Simulation summary

With PBEsol, we obtain for Co3NiCu4 [C2] (+1% biaxial strain in the (100) plane) a N(E) within ~0.2 eV of E<sub>F</sub> of 1.053 states/eV per atom, a spin polarization around the Fermi energy of -68.45 %, a maximum local spin moment of 1.593 μB, an energy relative to the unstrained structure of 2.530 meV per atom and an average in-plane stress (tensile positive) of 3.770 GPa.

Calculations on MgZnSe2 [P3m1] (+2.25% uniaxial strain along [11-20], other dimensions held) with HSE06@PBE yield a calculated E<sub>g</sub>^dir of 2.354 eV.